Simulation summary

crystal & case & method & remark & mean reaction energy between zero coverage and this coverage [eV] \\
\hline
amorphous HfO$_2$ surface with an initial OH density of 6.7 nm⁻², after uptake of 0.8 HCl nm⁻² & reaction HCl(g) → HCl(surface, split or whole), 1.20 nm² cell & (RPA+rSE)@PBEsol//r2SCAN+rVV10 & not checked against measurements; a rebuilt layer, which a real surface needn't reach; one patch of a glass that a learned potential made; rSE may overbind here & -1.90 \\
N-covered RuAl(110) at a coverage of 12.0 N atoms/nm², starting from the clean surface & reaction N(g) → N(surface), 1.00 nm² cell & RPBE//r2SCAN+rVV10 & r2SCAN+rVV10 missed its lab check; a rebuilt layer, which a real surface needn't reach; r2SCAN+rVV10's magnetism here may be an artefact & -4.97 \\
Cl-covered NiAl(110) at a coverage of 8.7 Cl atoms/nm², starting from the clean surface & reaction HCl(g) → Cl(surface) + 1/2 H2(g), 0.92 nm² cell & rev-vdW-DF2//r2SCAN+rVV10 & r2SCAN+rVV10 missed its lab check & -1.13 \\
Cu(100) surface carrying 1.0 adsorbed oxygen atoms per nm², with no termination before adsorption & reaction O(g) → O(surface), 1.01 nm² cell & RPBE//r2SCAN+rVV10 & r2SCAN+rVV10 missed its lab check & -4.41 \\